DFT results

- W2CoPt2Si4 [P3m1]: DFT-HSE06 E_form 0.05 eV atom⁻¹
- Ti2RuGe2 [P4/mbm]: DFT-PBEsol (remark: without LO-TO splitting) highest phonon wavenumber at q = 0 (without LO–TO splitting) 319 cm⁻¹